Simulation summary

Au5 Bi1 Si2 Sr1 [P4/mmm, No. 123] by r2SCAN → colour CIELAB (L*) 83, colour CIELAB (a*) -3, colour CIELAB (b*) -2, colour CIELAB (C*) 3
Al1 C1 Mn2 [P63/mmc, No. 194] by r2SCAN → colour CIELAB (L*) 77, colour CIELAB (a*) -2, colour CIELAB (b*) 7, colour CIELAB (C*) 7
Ni9 Sc2 V1 [P4/mmm, No. 123] by r2SCAN → colour CIELAB (L*) 84, colour CIELAB (a*) -4, colour CIELAB (b*) 2, colour CIELAB (C*) 4
Au4 Ga1 Sn1 [C2/m, No. 12] by r2SCAN → colour CIELAB (L*) 87, colour CIELAB (a*) 1, colour CIELAB (b*) 2, colour CIELAB (C*) 2
Mo4 Nb4 Ta3 [C2/m, No. 12] by r2SCAN → colour CIELAB (L*) 82, colour CIELAB (a*) 0.00, colour CIELAB (b*) 3, colour CIELAB (C*) 3
Ca1 Sn4 [Cmcm, No. 63] by r2SCAN → colour CIELAB (L*) 90, colour CIELAB (a*) 1, colour CIELAB (b*) 3, colour CIELAB (C*) 3
B2 Ca3 Ir1 Ni6 [R-3m, No. 166] by r2SCAN → colour CIELAB (L*) 78, colour CIELAB (a*) 3, colour CIELAB (b*) 4, colour CIELAB (C*) 5
Ba5 Pd2 Zn5 [C2/m, No. 12] by r2SCAN → colour CIELAB (L*) 80, colour CIELAB (a*) 4, colour CIELAB (b*) 11, colour CIELAB (C*) 11
As1 Au5 Mg6 [Immm, No. 71] by r2SCAN → colour CIELAB (L*) 91, colour CIELAB (a*) 0.00, colour CIELAB (b*) 2, colour CIELAB (C*) 2
Ga1 Nb1 Ni1 [P-6m2, No. 187] by r2SCAN → colour CIELAB (L*) 80, colour CIELAB (a*) -2, colour CIELAB (b*) 1, colour CIELAB (C*) 2
Ag1 Au4 Mg2 Pd1 [P4/mmm, No. 123] by r2SCAN → colour CIELAB (L*) 83, colour CIELAB (a*) 6, colour CIELAB (b*) 3, colour CIELAB (C*) 7
Eu1 Ni2 [Fd-3m, No. 227] by r2SCAN → colour CIELAB (L*) 79, colour CIELAB (a*) 1, colour CIELAB (b*) 1, colour CIELAB (C*) 2